Formula & System & Method & Remark & Substitution energy [eV] \\
\hline
β-KP$_{2}$SbSe$_{6}$ & Sr$_{K}$ defect, 1 in 4 & r²SCAN+rVV10 & doubtful: it includes the strain energy of another functional's geometry & -1.18 \\